DFT results

According to HSE06, Ta5Nb3Co8 in Cm has a theoretical bandgap energy of 0.0 eV.
According to r2SCAN, NbAu4 in I4/m has a unit cell dimension a of 6.413 angstrom, a c lattice constant of 4.231 angstrom, a density ρ of 16.81 g/cm³, a nearest-neighbor distance averaged over all atoms of 2.847 angstrom and an average distance between Nb and its 12 nearest neighbours of 2.897 angstrom.
According to PBEsol, Sc2ZrZn (110) in P4/mmm (film 6.8 angstroms in thickness) has a work function Φ of 3.6 eV.
At the PET-OMAD-S (machine-learned potential) level, Co3Ni2ZnSi9 in C2/m (close pair) shows a defect–defect interaction energy (negative if attractive) of 0.169 eV.
According to PBEsol+DMFT, a C dopant on a B site (C(B)) in YMn2B2 in I4/mmm (1 in every 10 substituted) has a highest long-lived on-site d-electron moment in the paramagnetic (PM) phase of 1.102 μB and a largest equal-time local magnetic moment of any d shell of 2.207 μB.
According to PBEsol, NaZnHgGaO4 in I-4 has an electron band mass of 0.15 m₀.
At the LDA level, ZrCr6Ge6 (10-11) in P6/mmm (film 11.5 angstroms in thickness) (remark: doubtful: it includes the strain energy of another functional's geometry) shows a γ_surf of 2.1 J/m^2.
At the PBEsol level, Pd3AuBi2Sb6 (0001) in R-3 (film 3.7 angstroms in thickness) shows a density of states within about 0.2 eV of the Fermi energy of 0.402 states/eV per atom.
At the PBEsol level, CoNiGeSi (110) in Pmm2 (film 4.4 angstroms in thickness) (remark: doubtful: the cells may differ in a second way, such as a distortion that only some of them made, so their differences needn't come from the stated change) shows a total magnetic moment per atom of 0.0 μ_B/atom.
According to HSEsol, InGaSSe (100) in Pmn21 (film 11.7 angstroms in thickness) has a theoretical bandgap energy of 2.0 eV.
According to HSE06+D3(BJ), In7GaSe6S2 in P3m1 has a theoretical largest energy gap near the Fermi level of 1.240 eV and a theoretical gap between the highest occupied and lowest unoccupied levels of 1.240 eV.
At the HSE06 level, LaRhSi in P213 (remark: doubtful: it includes the strain energy of another functional's geometry) shows a formation energy per atom of -1.1 eV atom⁻¹.
According to LDA, a P dopant on a S site (P(S)) (5-fold site) in MnSbS2Cl in Pnma (1 in every 16 substituted) (remark: not the ground state) has a total spin moment ms of the cell of 39 μB and a highest spin moment of any atom of 4.687 μB.
At the mBEEF level, a Zn dopant on a Ga site (Zn(Ga)) (site 4 of 5) in In3Ga5Se6S2 in Pm (1 in every 10 substituted) (remark: doubtful: it includes the strain energy of another functional's geometry) shows a substitution energy E_sub of 0.8 eV.
At the PBEsol level, Au4Cu3 (100) in I4/mmm (film 5.8 angstroms in thickness) shows a work function Φ of 4.8 eV.
According to HSE06, KRbSn2S2O in C2/m has an electron band mass of 0.26 m₀.
At the HSE06 level, a neutral Mo-on-Ta antisite in TaMo4Si3 in C2/c (32-atom cell, from the pure elements) (remark: doubtful: it includes the strain energy of another functional's geometry) shows an E_form of 0.1 eV.
According to PBEsol, a Ni dopant on a Pd site (Ni(Pd)) (12-fold site) in MnPd5Ga in P4/mmm (1 in every 20 substituted) has a unit cell dimension a of 3.923 angstrom, a c lattice constant of 6.792 angstrom, an average bond length at the dopant site (12 nearest neighbors) of 2.701 angstrom and a per-atom volume change ΔV/V0 of -0.945 %.
At the SCAN0 level, an As dopant on a P site (As(P)) in SrRuP2O8 in C2/m (1 in every 6 substituted) (remark: doubtful) shows a theoretical largest energy gap near the Fermi level of 3.293 eV.
At the r2SCAN level, Ga4Se3S2 in C2/m shows a density of states within about 0.4 eV of the Fermi energy of 0.199 states/eV per atom.
According to PBEsol, Ru2ZnO6 (001) in P42/mnm (film 9.1 angstroms in thickness) has a γ_surf of 1.4 J/m^2.
According to r2SCAN, Rb2LiTiCl6 (10-10) in P-3m1 (film 12.1 angstroms in thickness) has an electron affinity of 3.3 eV.
According to HSE12+SOC, Fr5HF4 (100) in I4/m (film 9.7 angstroms in thickness) (remark: doubtful: it includes the strain energy of another functional's geometry) has a γ_surf of 0.1 J/m^2.
At the HSE06 level, Ti2CrPt2CuAl2 in P-4m2 shows a density of states within about 0.4 eV of the Fermi energy of 0.264 states/eV per atom.